DFT results

- GaAlP2 (R3m): GFN1-xTB (tight binding) (remark: without LO-TO splitting) ω_max(Γ) 370 cm-1
- Ga3AlN4 (P3m1), +3% biaxial strain in the (0001) plane, other dimensions held: PBEsol (remark: without LO-TO splitting) ω_max(Γ) 717 cm-1